First-principles data

[DFT-HSE06] an O vacancy with added H and F near the interface of amorphous SiO2 on amorphous InGaZnO4, 1.2 Å into the amorphous InGaZnO4 from interface 2 (remark: one site in one model; this method missed its lab check): isotropic hyperfine coupling constant A_iso of the 115In nucleus with the most spin density, charge state +1 = 2344.6 MHz
[r2SCAN-D4/SMD//B3LYP-D4 with 12 explicit outer waters] reaction of [In(C₃H₄N₂)₂(H₂O)₄]³⁺ with C₃H₄N₂ in water to yield [In(C₃H₄N₂)₃(H₂O)₃]³⁺ and H₂O, ligand, in any protonation state: imidazole (remark: the same calculation in ωB97M-V/SMD missed its lab check; the method's mean absolute error on like measurements is 2.9 log units): lg K for complex formation at 25 °C = 1.9
[LAK on r2SCAN geometries] amorphous In₂O₃, O atom (bonded to 3 In; 3.04 Å from the defect) at interstitial H (charge -1; as H on metal; nearest metals In at 1.7 Å, In at 2.2 Å, In at 2.6 Å, In at 2.8 Å and In at 2.9 Å) (remark: such values missed their lab check; a learned potential made the glass; usually not the lowest form at this charge): ¹⁷O quadrupole coupling constant (C_Q) = 4.84 MHz
[DFT-PBEsol] hydroxylated hexagonal La₂O₃(0001) surface with 10.0 OH/nm², band of the Mo-O stretch of O bonded to Mo (one mode per cell) at the reacting site after the step O-H* + MoO2Cl2 → O-MoO2Cl* + HCl, lateral cell size 1.2 nm² (remark: one of several forms of this termination; the product may have lower forms): mean internuclear distance r of the bonds taking part in the stretch = 1.702 Å
[rev-vdW-DF2] bare Ta(110), ordered monolayer of the phosphonic acid C6H6F9O3P (R-PO(OH)2 → RPO3H* + ½ H2, R = 1H,1H,2H,2H-perfluorohexyl), 2.61 molecules per nm², 1 per cell: number of gauche defects in the chains = 0 per cell, average number of bonds anchoring the adsorbate to the surface = 3 per molecule, average O(molecule)–Ta(surface) bond distance = 2.20 Å
[DFT-PBEsol] AlN(10-10), with one NH2 on each top Al and one H on each top N, band of the N-H stretch of NH bonded to three Al (one mode per cell) at the reacting site after the step N-H* + N-Hf(NH2)3* → (N)2Hf(NH2)2* + NH3 (earlier: HfCl4 binds at N-H and loses Cl as HCl, then NH3 replaces the grafted group's Cl with NH2, releasing HCl (three times)), 0.9 nm² cell (remark: the product may have lower forms): mean internuclear distance r of the bonds taking part in the stretch = 1.037 Å
[optB88-vdW//rev-vdW-DF2] H abstraction from adsorbed Mo((CH₃)₃CN)2(N(CH₃)₂)2, giving Mo((CH₃)₃CN)2(CH₃NCH₂)(N(CH₃)₂)* and H*, on Mo(110) at a CO precoverage of 4.6 nm⁻², simulation cell of 1.75 nm² in the surface plane (remark: the same calculation in rev-vdW-DF2 missed its lab check on clean surfaces' barriers): barrier height from the adsorbed reactant to the transition state = 0.51 eV, ΔΔE_TS (covered − clean, each vs. gas phase) = -0.30 eV
[HSE06-D3(BJ) on r2SCAN+rVV10 geometries] a bilayer of boron phosphide on WSSe (Se-W-S from the bottom) midway between AbA Ba and AbA Cb stacking, sites lettered from the bottom, anions in capitals, strained to a common lattice (remark: not checked against measurements): electrostatic potential difference (vacuum above minus vacuum below) = -646.9 mV
[DD-r2SCAN] monoclinic ZrO2 (P21/c), Ga on Zr's site, net spin 2 μB at charge +1 and 1 μB at charge 0, in a metastable form at charge +1 (remark: the same atoms are lower as another defect): mass-weighted displacement ΔQ between charge states +1 and 0 = 2.70 amu^½ Å, largest atom displacement on changing charge state, +1/0 = 0.16 Å
[r2SCAN + T-matrix and Boltzmann transport] zinc-blende ZnTe, point defect Sb(Te), defect charge -1, concentration 1e20 cm⁻³, carrier-phonon scattering not included (remark: this method missed its lab check on dopants that give free carriers; the defect's scattering is probably a little low; the change in the bonds probably reaches beyond the atoms calculated): lattice thermal conductivity at 300 K with defect scattering from force-constant changes only = 17.2 W m⁻¹ K⁻¹
[HSE06 on r2SCAN geometries] Ga-Zn-O in the amorphous phase (Ga:Zn at. ratio 1:5), Zn atom (bonded to 3 O; to 4 O without the defect; 2.48 Å from the defect) at an O vacancy (charge 0; the missing O was bonded to 2 Ga and 1 Zn; nearest metals Ga at 1.6 Å, Ga at 1.8 Å, Zn at 2.5 Å, Zn at 3.0 Å and Zn at 3.4 Å) (remark: such values missed their lab check; a learned potential made the glass): ⁶⁷Zn C_Q = 45.3 MHz
[r2SCAN+rVV10] yttrium-doped HfO₂ in the polar Pca2_1 phase, Y on 12.5% of cation sites with compensating V_O on 3.12% of O sites, epitaxially strained to the (111) plane of the polar phase at 0% biaxial strain, in its own lowest-energy orientation, single Hf₂₈Y₄O₆₂ SQS (remark: not checked against measurements): calculated band-gap energy (counting any defect levels) = 4.28 eV